ωB97M-V//ωB97X-D3(BJ) predicts that the gas-phase dissociative ionization e⁻ + AsH2(NEt2) → AsH(NEt2)⁺ + H + 2 e⁻ (remark: not checked against measurements) has a 0 K thermochemical threshold energy of 9.38 eV.
LAK on r²SCAN geometries gives a Zn atom (bonded to 4 O; 2.58 Å from the defect) at an O vacancy holding two H (charge +2; as one H on metal and a hydroxyl; the missing O was bonded to 1 Ga and 3 Zn; nearest metals Zn at 1.8 Å, Zn at 1.9 Å, Zn at 2.7 Å, Ga at 3.1 Å and In at 3.4 Å) in amorphous InGaZnO4 (a-InGaZnO4) (remark: such values missed their lab check; a learned potential made the glass) a ⁶⁷Zn NQCC (C_Q) of 37.0 MHz.
optB88-vdW//r²SCAN+rVV10 gives the reaction O-H* + MoOF4 → O-MoF4(OH)* on TiN(111) with a full monolayer of O at the next-layer N lattice sites and 1/3 ML H bonded to O (0.93 nm² surface unit cell) (remark: not checked against measurements) a reaction energy with the products still adsorbed, referenced to the separated reactants of -1.18 eV.
RPBE//rev-vdW-DF2 predicts that the reaction Ti(N(CH3)2)2* + H* → Ti(N(CH3)2)* + HN(CH3)2* on Si/Ti-terminated Ti5Si3(0001) (remark: this method puts whole depositions too far uphill; its magnetic state may differ from rev-vdW-DF2's; the program warned about an electronic state) has an energy of reaction with all species adsorbed separately of 1.24 eV.